Calculated properties

1. amorphous InGaZnO4 of low density (4.75 g/cm³), O atom (neighbours Ga at 1.83 Å (which has 3 O), Ga at 1.91 Å (4 O), In at 2.17 Å (5 O); 3.24 Å from the defect) at an O vacancy (charge +1; the missing O was bonded to 1 In and 1 Ga; nearest metals Ga at 1.9 Å, In at 1.9 Å, In at 3.2 Å, Zn at 3.5 Å and Zn at 3.9 Å): HSE06 on r²SCAN geometries (remark: a learned potential made the glass; this form is never the stable one in HSE06) l = 0 component of the spin population in the atom's PAW augmentation sphere 0.005 electrons, l = 1 projected spin population in the atom's PAW augmentation sphere 0.053 electrons
2. Mg-Hf co-doped wurtzite AlN with 16.7% Mg and 16.7% Hf on the cation sites, (0001) film, biaxial strain ε = +2%, one quasi-random cation arrangement in an Al32Mg8Hf8N48 cell: PBEsol (remark: the same calculation in r2SCAN+rVV10 missed its lab check) squared thickness-mode coupling factor k_t² 34.8 %
3. Si-Si bond cleavage in SiH(SiH3)(OH)-SiH3 (a cluster model of silicon) by F⁻ in aqueous solution, 3 added explicit waters, c(etchant) = 1 mol/L, along the associative path: DLPNO-CCSD(T)/CBS//B3LYP-D4 plus ωB97M-V/SMD solvation (remark: this method missed its lab check; rough, as its top isn't a saddle) ΔG‡(25 °C, largest rise from reactants or any earlier minimum) 63.8 kJ mol⁻¹, base-10 logarithm of the per-bond Eyring rate in s⁻¹ at 25 °C and an etchant concentration of 1 mol L⁻¹ 1.6
4. clean RuO2(110) with adsorbed TiCl4, adsorbed without dissociation, 0.85/nm²: r²SCAN+rVV10 (remark: the slab's magnetism is unchecked; the slab's magnetism is probably much exaggerated; at best metastable, as a reacted form is lower in r2SCAN+rVV10) net Bader charge of the adsorbate -0.02 e, adsorption-induced work function change -0.37 eV, unsigned net spin moment of the adsorbate by Hirshfeld population analysis 0.20 μ_B
5. freestanding (-101)-oriented monoclinic ZrO2 (P21/c) thin film with a thickness of 8 cation layers, NH3 uptake: 3 per 35 Å² per face: r²SCAN+rVV10 (remark: not checked against measurements; some molecules are loosely bound and turn easily; sensitive to the arrangement of H) CN_eff (cation layer 7 from the higher-E_vac side) 6.8, CN_eff (cation layer 8 from the higher-E_vac side) 6.4
6. aqueous oxidation of the Si-Si bond of Si(BH3⁻)(SiH3)(OH)-SiH3 (a cluster model of silicon with boron) by HO2⁻, multistep oxidation in 1 M etchant with 3 extra explicit solvent waters: r²SCAN-D4/SMD//B3LYP-D4 (remark: this method missed its lab check; continuum solvation is poor at so high a charge) ΔG‡(25 °C, largest rise from reactants or any earlier minimum) 33.7 kJ mol⁻¹, base-10 logarithm of the per-bond Eyring rate in s⁻¹ at 25 °C and an etchant concentration of 1 mol L⁻¹ 6.9
7. gaseous GeCl2(NH3), name: amminedichlorogermanium: ωB97M-V//ωB97X-D3(BJ) (remark: not checked against measurements) vertical ionisation energy (VIE) 9.27 eV, adiabatic IP 8.68 eV, electron affinity (adiabatic, anion in loosely held pieces) 0.84 eV, vertical electron detachment energy of the weakly bound anionic fragment complex 1.89 eV
8. Nb_W in free-standing monolayer Janus 2H-WSSe: HSE06 (remark: such sites, shapes and spins missed their lab check) Nb–S bond length to the nearest neighbor (q = +1) 2.44 angstrom, Bader charge of the Nb atom in charge state +1 1.62 e, total magnetic moment (spin only) in charge state 0 1 μ_B, Nb–S bond length to the nearest neighbor (q = 0) 2.42 angstrom, Bader charge of the Nb atom in charge state 0 1.61 e, total magnetic moment (spin only) in charge state -1 0.0 μ_B
9. lanthanum-doped tetragonal ZrO2 (space group P42/nmc) with La on 6.25% of its cation sites and compensating vacancies on 1.56% of its O sites, -3% biaxial strain relative to the polar phase's (001) plane, lowest-energy orientation for this phase, one Zr30La2O63 SQS cell: r2SCAN (remark: the same calculation in r2SCAN+rVV10 missed its lab check; functionals disagree widely) one third of the trace of the static dielectric tensor at fixed strain 63.6, static relative permittivity perpendicular to the film (constant strain, fourfold axis normal to the film) 19.8, minimum principal static dielectric constant (clamped, constant strain) 19.8, median principal value of the static relative permittivity tensor, constant strain 50.4, highest principal component of the static clamped-strain permittivity 120.5
10. Pt(PF3)3 adsorbed on Si-terminated PtSi(011) (axes b < a < c): rev-vdW-DF2 (remark: this method missed its lab check) reaction energy to form it from solid platinum and gaseous HF, PH3 and H2 -6.73 eV
11. vanadium on Mo's site beside O on S's site in free-standing monolayer 2H-MoS2: r²SCAN+rVV10 (remark: not checked against measurements) binding energy of the complex for neutral pair from neutral constituents (positive means attraction) 0.20 eV
12. gas-phase dissociative electron attachment e⁻ + EtCpH → C6H7 (SMILES [CH2]C1=CC=CC1) + CH3⁻, parent molecule: 1-ethylcyclopentadiene: CCSD(T)//ωB97X-D3(BJ) (remark: not checked against measurements) thermodynamic energy threshold E_thr at 0 K 2.92 eV